At the level of a mean-field microkinetic model on r2SCAN+rVV10//rev-vdW-DF2 (worse than guessing on published processes), thermal ALD of TiN on N/Ti-terminated TiN(100) from Ti(CH3)2Cp2, then N2H4 (doses: 10 Pa for 2 s then 100 Pa for 10 s, with 5 s purges) (remark: this model missed its lab check; the model lacks some of a nitride's states, so a lack of growth may be false; the model has no sink for the precursor's carbon, so any that stays limits growth; no sign that the precursor is stable) shows an atomic layer deposition window, upper temperature (scanned 50–400 °C) of 400 °C.
According to a mean-field microkinetic model on r2SCAN+rVV10//rev-vdW-DF2 (worse than guessing on published processes), thermal ALD of Pt on Pt(111) from Pt(CH2CHCH2)2, then O2, then CH3OH (doses: 10 Pa for 2 s then 100 Pa for 10 s then 100 Pa for 10 s, with 5 s purges) (remark: this model missed its lab check; depends on steps whose barriers are unknown; the precursor already loosens a ligand as it lands; the model has no sink for the precursor's carbon, so any that stays limits growth; no sign that the precursor is stable; near this end, growth that counts as self-limited may still rise with the dose) has an atomic layer deposition window, upper temperature (scanned 50–400 °C) of 400 °C.
According to a mean-field microkinetic model on rev-vdW-DF2 (worse than guessing on published processes), thermal ALD of Ni on Ni(111) from Ni(tmeda)Cl2, then O2, then NH3 (doses: 10 Pa for 2 s then 100 Pa for 10 s then 100 Pa for 10 s, with 5 s purges, tmeda: tetramethylethylenediamine) (remark: this model missed its lab check; may miss an oxide, with no Hubbard U; the model has no sink for the precursor's carbon, so any that stays limits growth; no sign that the precursor is stable; saturation is unsure, as dense layers rebuild the surface; the film may be impure; by-products leave only because the model's crowding weakens their binding) has an atomic layer deposition window, upper temperature (scanned 50–400 °C) of 400 °C.
According to a mean-field microkinetic model on RPBE//rev-vdW-DF2 (worse than guessing on published processes), thermal ALD of Ir on Ir(100) from Ir(acac)(CO)2, then H2O (doses: 10 Pa for 2 s then 100 Pa for 10 s, with 5 s purges, acac: acetylacetonate) (remark: this model missed its lab check; the model has no sink for the precursor's carbon, so any that stays limits growth; no sign that the precursor is stable) has an atomic layer deposition window, upper temperature (scanned 50–400 °C) of 400 °C.